DFT results

According to SevenNet-l3i5 (machine-learned potential), CdTl4P4S (R3m, #160) (pressurized to 0.5 GPa) has a softest optical mode frequency at q = 0 (negative if unstable) of 25.35 cm^-1.

At the r2SCAN level, GaAl5P6 (C222) shows a softest optical mode frequency at q = 0 (negative if unstable) of 120.2 cm^-1, an average κL at 300 K of 47.73 W/(m K) and a Tr(κL)/3 at 300 K with zero isotopic mass variance of 48.69 W/(m K).

At the PET-OMat-S (machine-learned potential) level, Cd3ZnS3Te (P3m1, #156) (under biaxial strain of +1.5% in the (0001) plane) shows a softest optical mode frequency at q = 0 (negative if unstable) of 28.48 cm^-1.

At the HSE06 level, V2Sn (I4/mmm, #139) shows a softest optical mode frequency at q = 0 (negative if unstable) of 181.1 cm^-1.